Q: What does PBEsol give for Sr2LaO3 [C2/m]?
A: The cell volume per atom is 16.7 Å³ per atom.

Task: estimate the PBEsol result for Fe2CoNi [R3m].
Answer: net spin moment 1.77 μ_B/atom

Task: estimate the r2SCAN result for Pb replacing Ag (next to 8 Ag, 2 Al and 2 In) in ordered Ag3In0.5Al0.5 [P4/mmm] (1 in 24).
Answer: average DOS within approximately ±0.4 eV of the Fermi level 0.276 states/eV per atom

Q: What does r2SCAN give for a neutral S vacancy in GaTi4C2S [P-6m2] (32-atom cell)?
A: The average DOS within approximately ±0.4 eV of the Fermi level is 0.363 states/eV per atom.

Q: What does r2SCAN give for a neutral Al vacancy (site 3 of 3) in Al2La3Mg [P-3m1] (48-atom cell)?
A: The average outward displacement of the defect's nearest neighbors is -0.001 Å and the largest atomic shift in the host crystal is 0.196 Å.

Task: estimate the OFR2 result for Sc8C3O [R-3m].
Answer: average DOS within approximately ±0.4 eV of the Fermi level 0.635 states/eV per atom

Task: estimate the r2SCAN+D4 result for F replacing O in Cu2La4O [I4/mmm] (1 in 5).
Answer: average DOS within approximately ±0.4 eV of the Fermi level 0.759 states/eV per atom

Q: What does PBEsol give for a (001)-oriented surface of SrV2O6 (strontium metavanadate) [C2/c] (5.6 Å film)?
A: The valence band maximum below the vacuum level is 8.04 eV.

Task: estimate the PBEsol result for Co8Ir4AlTaTi2 [Fmm2].
Answer: E_form -0.40 eV atom⁻¹

Task: estimate the HSE06 result for a (110)-oriented surface of AlCoRh2 [Fm-3m] (4.2 Å film).
Answer: computed band gap E_g 0.00 eV

Task: estimate the HSE06 result for a neutral S vacancy (next to 3 Cr and 1 Cu) in CuZnCr4S8 [I-4m2] (28-atom cell).
Answer: average DOS within approximately ±0.4 eV of the Fermi level 0.065 states/eV per atom, degree of spin polarisation around E_F 86.57 %, M_tot per cell 24 μ_B and highest spin moment of any atom 2.980 μ_B

Q: What does r2SCAN give for Ta replacing U in Ga5RhU [P4/mmm] (1 in 4)?
A: The average DOS within approximately ±0.4 eV of the Fermi level is 0.443 states/eV per atom, the degree of spin polarisation around E_F is 15.12 %, the M_tot per cell is 6.745 μ_B and the highest spin moment of any atom is 2.154 μ_B.